Simulation summary

crystal	symmetry	case	method	remark	result
S substituting for Al at the Σ7 (321)[-111] symmetric tilt grain boundary in CsCl-type NiAl	-	3.26 solute atoms per nm²	PBEsol + Landauer transport	the same calculation in r2SCAN missed its lab check on pure metals' clean boundaries; the solute changed the boundary's structure; may not be converged	specific resistance added to the clean boundary's 0.019 fΩ m²; specific resistance 0.729 fΩ m²; mean electron reflection probability 43.3 %; Landauer conductance per area 0.5948 ×10¹⁵ S/m²
elementary step MoOBr3* → MoOBr2* + Br* on C-covered Mo(110) with 8.9 preadsorbed C atoms per nm²	-	in-plane cell area 1.12 nm²	optB88-vdW//rev-vdW-DF2	the same calculation in rev-vdW-DF2 missed its lab check on clean surfaces' barriers; the surface itself rearranges; an adsorbed state may be short-lived; the layer has a lower arrangement that the search missed; may include a further rebuilding of the surface	activation barrier from the adsorbed reactant 0.01 eV
gas-phase reaction Ti(NH2)2(NMe2)2 → Ti(NH2)(NMe2)2 + NH2	-	-	a collision-limit estimate on r²SCAN-D4//PBE0-D3(BJ)	not checked against measurements	log10 of an upper bound on the high-pressure rate constant in s⁻¹ (200 °C) -22.0; log10 of an upper bound on the high-pressure rate constant in s⁻¹ (300 °C) -15.0; log10 of an upper bound on the high-pressure rate constant in s⁻¹ (400 °C) -10.1
a-Si3N4 with 4.3 NH2/nm² and 4.3 NH/nm²	-	reaction [C4H7O2]* + Mo(CO)6 → [C4H7O2]Mo(CO)5* + CO at a full inhibitor layer of butanoic acid (bound by nPrCOOH + NH2* → C4H7O2* + NH3; 4.3 per nm²), less one molecule per cell,, supercell area 1.16 nm², p_gas = 10 Pa	transition-state theory on r²SCAN+rVV10	not checked against measurements; its edge-sharing tetrahedra may be unusually reactive; one patch of a glass that a learned potential made; the slab has a lower form; with estimated vibrations	Arrhenius activation energy of the reaction from the adsorbed state (250 °C) 1.40 eV; log10 of the prefactor of the reaction from the adsorbed state in s⁻¹ (250 °C) 12.3; log10 of the rate constant of the reaction from the adsorbed state in s⁻¹ (250 °C) -1.1; log10 of the reverse rate constant in s⁻¹ (250 °C) 8.2; log10 of the reaction probability per collision (250 °C) -12.4
amorphous In-Ga-O with In:Ga = 1:2	-	O atom (bonded to 3 In and 1 Ga at 1.97 to 2.41 Å), sample 1, generated by quenching, no defect introduced	LAK on r²SCAN geometries	such values missed their lab check; a learned potential made the glass	quadrupole coupling C_Q of ¹⁷O 1.15 MHz
wurtzite CdSe	P63mc, No. 186	phosphorus substitutional on cadmium	r²SCAN+rVV10	-	distance from the P atom to its nearest neighbour, Se (charge +3) 2.25 Å; displacement of the P atom from the lattice site (charge +3) 0.02 Å; distance from the P atom to its nearest neighbour, Se (charge +1) 2.32 Å; displacement of the P atom from the lattice site (charge +1) 1.62 Å
bare cobalt(0001)	-	reaction CoCp2 → C10H9Co* + H* (by C-H scission; CoCp2 = bis(cyclopentadienyl)cobalt) at a full inhibitor layer of acetylacetone (enol) (bound by Hacac → C5H7O2* + ½ H2; 2.7 per nm²), less one molecule per cell,, A = 1.47 nm² per cell	r²SCAN+rVV10	its electronic state is in doubt	reacting C-H distance at the transition state 1.59 Å; reacting H-Co distance at the transition state 1.51 Å; reacting C-Co distance at the transition state 1.90 Å
α-cristobalite SiO2(101) with 4.9 single silanols per nm²	-	reaction O-SiHMe2* + H → O-SiHMe(CH2)* + H2 (hydrogen abstraction by a radical; following O-H* + SiH2Me2 → O-SiHMe2* + H2; the grafted Si is bonded to one O of the surface), 1.63 nm² cell	HSE06-D3(BJ)//r²SCAN+rVV10 with a CCSD(T) cluster correction	not checked against measurements; no other adsorption site was searched	adsorption energy before reaction (negative if bound) -0.04 eV